DFT results

When Ge on Zr's site next to Ti on Zr's site in monoclinic ZrO2 in P21/c (charge +1, spin 1/2, about C1 symmetry, nucleus: Ti with 7 O at 1.84 to 2.44 Å, part of the defect, 2.02 Å from the atom with the most spin) is calculated with HSE06 hybrid DFT (remark: a lower, rearranged state exists), the net spin on the atom (in its Voronoi cell) is -0.034 electrons, the net s spin on the atom (in its PAW sphere) is -0.002 electrons, the net p spin on the atom (in its PAW sphere) is -0.003 electrons and the net d spin on the atom (in its PAW sphere) is -0.030 electrons.